{"compound": "2H-tin disulfide", "system": "+1.2% shear strain between [1-100] and [11-20]", "method": "TASK", "remark": "doubtful", "hole eff. mass (directional harmonic avg.) [m_e]": 1.683}
{"compound": "Ag3 Na3 Ni1 O6 Zn2", "space_group": "#157", "method": "PBEsol", "spin polarisation in the vicinity of the Fermi level [%]": -45.99, "largest local magnetic moment (spin contribution) [μ_B]": 1.661}
{"compound": "Mg1 Pb4 Se3 Te2", "space_group": "#166", "method": "LDA", "computed band-gap energy [eV]": 0.33}
{"compound": "Al1 Mo2 Ta1 W2", "space_group": "#139", "method": "r2SCAN+D3(BJ)-ATM", "average volume per atom [A^3/atom]": 15.8}
{"compound": "Hf3 Ni4 Zn2", "space_group": "#12", "method": "r2SCAN", "ρ_calc [g/cm³]": 11.23, "avg. NN distance rNN [angstrom]": 2.503, "a-axis lattice constant [angstrom]": 7.794, "b-axis lattice constant [angstrom]": 4.406, "lattice constant c [angstrom]": 7.894, "∠(a, c) of the conventional cell [deg]": 100.6}
{"compound": "Bi2 S4 Sb1", "space_group": "#74", "method": "HSE06", "E_f [eV/atom]": -0.16}
{"compound": "K2 O5 Sn2", "space_group": "#12", "method": "PBEsol", "E_f [eV/atom]": -1.58}
{"compound": "Ba1 Fe1 P2 Pt1", "space_group": "#22", "method": "BLYP", "computed band-gap energy [eV]": 0.00}
{"compound": "indium antimonide", "space_group": "#63", "system": "+1% biaxial strain in the (010) plane", "method": "LDA", "DOS near EF (about ±0.4 eV) [states/eV per atom]": 0.422}
{"compound": "PdTe", "space_group": "Fm-3m", "system": "+1% biaxial strain in the (001) plane", "method": "PET-OMat-S (machine-learned potential)", "E(ε) − E(0) [meV atom⁻¹]": 2.846, "average in-plane stress (tensile positive) [GPa]": 1.942}
{"compound": "C₂₈H₃₀O₂S₂", "space_group": "#2", "method": "SCAN", "computed minimum direct band gap [eV]": 0.917}
{"compound": "O1 P2 S2", "space_group": "#12", "method": "HSE06+D3", "mean first-shell distance at the P site [angstrom]": 2.196}